Computed values

Pt₆TiY [P4/mmm] | DFT (r2SCAN) | D(E) averaged from about 0.4 eV below to about 0.4 eV above EF: 0.466 states/eV per atom
Ga₄Mg₇ [P6̄m2], Pb incorporated on the Ga sublattice (PbGa) (11-fold site), 1 in 12 | sX-LDA | D(E) averaged from about 0.4 eV below to about 0.4 eV above EF: 0.301 states/eV per atom